First-principles data

Formula & Symmetry & System & Functional & Remark & Result & lab value \\
\hline
Mn$_3$Pb & No. 194 & - & hybrid DFT (HSE06) & without LO-TO splitting & highest zone-center phonon 201 cm-1 & - \\
Cd$_4$SnTe$_5$ & No. 160 & - & hybrid DFT (HSE06) & without LO-TO splitting & highest zone-center phonon 155 cm-1 & - \\
ZrHfGeS$_6$ & No. 156 & at the lattice parameters of ZrTiGeS$_6$ & rVV10 & - & lowest optical phonon at the zone centre (negative if imaginary) 25.99 cm⁻¹ & - \\
FeNi$_3$ & No. 139 & at the lattice parameters of FePd$_3$ & DFT (r2SCAN) & - & density of states within about 0.2 eV of the Fermi level 0.940 states/eV per atom; mean Fermi velocity 2.722 10⁵ m/s; spin polarisation near the Fermi level -67.06 %; largest spin moment on one atom 3.435 μB & unstrained FeNi3 (Pm-3m): ordered moment = 3 μB (for Fe, ordered alloy, approximate value, neutron scattering) \\
SrPdFeGe$_2$ & No. 22 & - & SevenNet-l3i5 (machine-learned potential) & - & highest zone-centre vibration of the computed cell 199.1 cm⁻¹ & - \\
BeHg$_4$Se$_5$ & No. 82 & biaxial ε$_∥$ = -2%, (001) plane & hybrid DFT (HSE06) & - & volume 25.9 Å³/atom & - \\
CdHgSnGeAs4 & I-4 & - & DFT (LDA) & - & volume 25.9 Å³/atom & - \\
CoNiZn$_2$ & No. 123 & - & PET-OMat-S (machine-learned potential) & - & lowest optical phonon at the zone centre (negative if imaginary) 151.5 cm⁻¹ & - \\